Simulation summary

| Compound | System | Theory | Remark | Desorption energy of the etch product [eV] |
|---|---|---|---|---|
| pristine amorphous Al2O3 surface | reaction AlCl3(PMe3)* + 3 H* (on O) → Al vacancy holding 3 H + AlCl3(PMe3)(g) at a top Al atom (originally bonded to 3 O), 1.11 nm² surface cell | ωB97M-V//r2SCAN+rVV10 | not checked against measurements; a state may be metastable; one patch of a glass that a learned potential made | 2.36 |